formula	system	method	remark	min E_seg vs. substitutional solute in bulk TiSi2 (E_seg < 0: segregation favored) [eV]
substitutional Ti on the Si site at the coherent C54 TiSi2(001)/O-terminated α-quartz SiO2(0001) interface	one antisite per 0.59 nm² of interface, 1:1 surface-cell match, rotation angle 0.1°, SiO2 under -2.9% and -3.4% in-plane strain, a shortest, c longest	r²SCAN	not checked against measurements; an idealized interface, with no sites tried inside the SiO2; the antisite atom relaxes over 1 Å off that site	-2.35